Simulation summary

(11-20) trigonal CaPb<sub>2</sub>Te<sub>3</sub> surface (space group P-3m1, trigonal), 11.3 Å slab | LDA | calculated band gap: 0.71 eV
orthorhombic CaAu<sub>2</sub>Al (space group Pnma, orthorhombic), substitutional indium on the aluminum site, sublattice concentration 1/8 | LDA (remark: doubtful: it includes the strain energy of another functional's geometry) | substitution energy: 0.68 eV
(110) orthorhombic TiSnS<sub>4</sub> surface (space group Imma, orthorhombic), 5.0 Å slab | revTPSS (remark: doubtful: it includes the strain energy of another functional's geometry) | surface energy: 0.32 J/m2
(111) cubic Mn<sub>2</sub>Rh<sub>6</sub>B surface (space group Fm-3m, cubic), 17.9 Å slab | HSE06 (remark: doubtful: it includes the strain energy of another functional's geometry) | surface energy: 1.87 J/m2
InGaAlP3 (space group P21), Tl substituting for In, 1 in 8 | DSH | calculated widest gap near the Fermi level: 2.293 eV | calculated gap between filled and empty levels: 2.293 eV
monoclinic Si<sub>5</sub>CGe<sub>4</sub> (space group Cm, monoclinic) | PET-MAD-S 1.6 (machine-learned potential) | volume: 18.8 Å³/atom
monoclinic Sr<sub>3</sub>YIr<sub>8</sub> (space group Cm, monoclinic), neutral iridium vacancy defect (site 3 of 4), 36-atom supercell, referenced to the pure elements | PBEsol | formation energy: 1.53 eV
trigonal FeCo<sub>3</sub>Ni<sub>8</sub> (space group P-31m, trigonal) | MEAM (force field) (remark: without LO-TO splitting) | highest zone-center phonon: 295 cm-1
Sr<sub>2</sub>Ag<sub>2</sub>Ge, thin (010)-oriented layer, approximately 12 Å thick, indexed in the ordered unit cell, with Au on the outermost Ag sites | mBEEF | work function: 3.10 eV
monoclinic Al<sub>2</sub>Te<sub>2</sub>ClI (space group Cm, monoclinic), neutral chlorine vacancy defect, 36-atom supercell, referenced to the pure elements | LDA (remark: doubtful: it includes the strain energy of another functional's geometry) | formation energy: 3.52 eV
(11-20) trigonal HfTa<sub>3</sub>C<sub>2</sub>As<sub>2</sub> surface (space group P3m1, trigonal), 5.0 Å slab | HSE06 (remark: doubtful: it includes the strain energy of another functional's geometry) | surface energy: 2.45 J/m2
(100) tetragonal K<sub>2</sub>HgGeSe<sub>4</sub> surface (space group I-42m, tetragonal), 4.0 Å slab | r2SCAN | surface energy: 0.26 J/m2